Calculated properties

Ti₄Ga₅ (411) surface (I4/mmm) by r²SCAN → work function 4.29 eV
Rh8Ir (I4/mmm), (301) surface by r²SCAN → work function 5.21 eV
Nb₂AuAl₃ (001) surface (P4/mmm) by r2SCAN+rVV10 → work function 4.99 eV
ScHf3 (P63/mmc), (20-21) surface by r²SCAN → work function 3.70 eV
SmPtGe (Pnma), (210) surface by r²SCAN → work function 3.48 eV
Hf₃P (110) surface (P4₂/n) by r²SCAN → work function 3.25 eV
ThNbC₂ (103) surface (Pnma) by r2SCAN+rVV10 → work function 3.07 eV
Li₂SrAg₂ (102) surface (P4/mmm) by r²SCAN → work function 2.88 eV
Hf₈RuTe₆ (001) surface (Pmmn) by r²SCAN → work function 3.64 eV
Li₂LaNb₂O₇ (001) surface (I4/mmm) by r²SCAN → work function 1.81 eV
Mn₃Fe (013) surface (Pmmm) by r²SCAN → work function 4.11 eV
B2 TiCo (Pm-3m), (221) surface by r²SCAN → work function 3.59 eV